DFT results

IrCl(CO)3 adsorbed on Ir(111) precovered with 7.8 Si per nm² (1.03 nm² cell) was studied in rev-vdW-DF2 (remark: a bond is so stretched that an adsorbate may be little more than its pieces; it may split as it lands), where its minimum bond length from adsorbed-species iridium to surface silicon equals 2.42 Å, its shortest Ir(adsorbate)–Ir(surface) bond length equals 2.88 Å, its minimum bond length from adsorbed-species carbon to surface iridium equals 1.93 Å, its minimum bond length from adsorbed-species carbon to surface silicon equals 2.00 Å, its minimum bond length from adsorbed-species oxygen to surface silicon equals 1.75 Å and its minimum bond length from adsorbed-species chlorine to surface silicon equals 2.13 Å.